formula  space group  theory  remark  ΔE$_f$ [eV/atom]
InZr$_4$GeN$_2$  #187  HSE  doubtful: it includes the strain energy of another functional's geometry  -1.22
Nb2MoGe2  P4/mbm  vdW-DF2  -  -0.05